First-principles data

Q: What does DFT-r2SCAN give for orthorhombic Co$_2$Mo$_2$TaTi$_2$W (#25) (SL with (m, n) = (2, 2)) (remark: doubtful)?
A: The volume is 15.0 Å³ per atom.

Q: What does DFT (LDA) give for tetragonal CdMg$_2$Ti (#123)?
A: The density of states within about 0.4 eV of the Fermi level is 0.917 states/eV per atom.

Task: estimate the DFT-r2SCAN result for Cd3SSeTe4Zn3 (Pm) (1 + 1 superlattice).
Answer: mean electron mass 0.12 electron masses

Task: estimate the DFT-PBEsol result for orthorhombic HfIr$_3$Ni$_3$Zr (#25) (SL with (m, n) = (1, 1)).
Answer: energy of formation -0.63 eV per atom

Q: What does DFT-HSE06 give for tetragonal Al$_4$AsAu$_3$BaSr (#115) (SL with (m, n) = (2, 2))?
A: The energy of formation is -0.62 eV per atom.

Q: What does PET-OMat-S (machine-learned potential) give for cubic AlFeHfIr (#216)?
A: The energy of formation is -0.73 eV per atom.

Q: What does PET-OMat-S+D3(BJ) (machine-learned potential) give for triclinic Cu$_4$GeS$_6$Sn (#1) (SL with (m, n) = (2, 2))?
A: The energy of formation is -0.39 eV per atom.

Task: estimate the DFT-PBEsol result for Pt2Pd2Ni2AlGa (Pmmm) (2 + 2 superlattice).
Answer: density of states within about 0.4 eV of the Fermi level 0.875 states/eV per atom, spin polarisation near the Fermi level -19.41 % and largest spin moment on one atom 0.360 μB

Q: What does DFT-PBEsol give for rhombohedral Nb$_4$Pt (#166)?
A: The volume is 16.9 Å³ per atom.

Task: estimate the DFT-r2SCAN result for tetragonal La$_2$Lu$_2$OSi$_2$ (#139).
Answer: volume 23.1 Å³ per atom

Task: estimate the DFT-HSE06 result for a sheet of PbAt2 (two layers, parallel, At over Pb).
Answer: theoretical smallest direct gap 2.558 eV

Q: What does DFT-r2SCAN give for monoclinic CrLiNaSe$_4$Ti (#3) (SL with (m, n) = (2, 2))?
A: The net moment is 0.50 μB per atom.

Task: estimate the PET-OMat-S (machine-learned potential) result for rhombohedral LaP$_2$Zr (#166).
Answer: elastic constant C44 82.48 GPa, highest zone-centre vibration of the computed cell 321.9 cm⁻¹, Poisson's ratio (Hill average) 0.257, longitudinal speed of sound in a polycrystal 5.628 km/s, transverse speed of sound in a polycrystal 3.220 km/s and elastic Debye temperature 378.2 K

Task: estimate the DFT-HSE06 result for monoclinic Cu$_4$La$_2$NiPt (#6) (SL with (m, n) = (1, 1)).
Answer: density of states within about 0.4 eV of the Fermi level 0.378 states/eV per atom

Task: estimate the r2SCAN+rVV10 result for Pt2Mo-type MoNi$_2$ (#71).
Answer: density of states within about 0.4 eV of the Fermi level 0.665 states/eV per atom

Q: What does SevenNet-0 (machine-learned potential) give for cubic BaGaNbO$_6$Sr (#216) (SL with (m, n) = (1, 1))?
A: The volume is 13.3 Å³ per atom.